Within HISS, a Si vacancy near the SiO$_{2}$/Si$_{0.75}$Ge$_{0.25}$(001) interface (Si$_{0.75}$Ge$_{0.25}$ strained to Si) (4.8 Å into the Si0.75Ge0.25 from interface 2, at a site bonded to 1 Ge + 3 Si) (remark: one site in one model; a nearby site is lower; a lower state of another sort isn't counted; the same calculation in HSE06 missed its lab check) is found to have an energy of the +1/0 transition level relative to the valence-band edge of Si$_{0.75}$Ge$_{0.25}$ of 0.10 eV and an energy of the 0/-1 transition level relative to the valence-band edge of Si$_{0.75}$Ge$_{0.25}$ of 0.68 eV.
Within r2SCAN, a Si dangling bond (back-bonded to one Ge, one O and one Si) with added S near the interface between HfO$_{2}$/SiO$_{2}$ and Si$_{0.75}$Ge$_{0.25}$(001) strained to the Si lattice (0.6 Å into the Si0.75Ge0.25 from interface 1, the upper (001) face of Si0.75Ge0.25 against SiO2) (remark: one site in one model; a lower structure may be missing; the passivant also bonds to other atoms; the defect moves or rebonds away from this site; the same calculation in HSE06 missed its lab check) is found to have an energy of the +1/-1 transition level relative to the valence-band edge of Si$_{0.75}$Ge$_{0.25}$ of 0.04 eV.
Within TASK, N on Si's site near the interface of pseudomorphic Si0.75Ge0.25 on Si(001) (3.7 Å into the Si from interface 1) (remark: one site in one model; one charge is only metastable; the same calculation in HSE06 missed its lab check) is found to have an energy of the +1/0 transition level relative to the valence-band edge of Si$_{0.75}$Ge$_{0.25}$ of -0.11 eV.